Simulation summary

DFT-r2SCAN run on non-crystalline InGaZnO₄ formed by cooling at 3 kelvin per picosecond, Zn atom (bonded to 4 O at 1.85 to 2.09 Å), defect-free, quenched sample 5 (remark: such values missed their lab check; a learned potential made the glass) finished: ⁶⁷Zn quadrupole coupling constant (C_Q) = 26.4 MHz, ηQ = 0.58